Computed values

At the r2SCAN+rVV10 level, ordered Hg0.25Cd0.75Te (P-43m) (temperature: 300) shows a c-axis lattice thermal conductivity at 300 K from the Boltzmann transport equation with r2SCAN of 1.24 W m⁻¹ K⁻¹.